DFT results

cubic C (space group Fd-3m), substitutional cadmium impurity (CdC), charge -1, spin 1/2, about C3v symmetry, nucleus: C with 4 C at 1.52 to 1.55 Å, 2.29 Å from the atom with the most spin, mean of 3 alike by DD-PBE0 on HSE06 geometries => isotropic ¹³C hyperfine coupling a 32.6 MHz, axial ¹³C hyperfine coupling b (A∥ = a + 2b) 4.38 MHz, net spin on the atom (in its Voronoi cell) 0.034 electrons
4H-SiC (space group P63mc), Cl on C's site next to interstitial N, 4H polytype, charge -1, spin 1/2, on the hexagonal site of C, about Cs symmetry, nucleus: C with 4 Si at 1.85 to 1.89 Å, 4.27 Å from the atom with the most spin, mean of 2 alike by PBEsol on HSE06 geometries => isotropic ¹³C hyperfine coupling a 15.9 MHz, axial ¹³C hyperfine coupling b (A∥ = a + 2b) 0.72 MHz, net spin on the atom (in its Voronoi cell) 0.010 electrons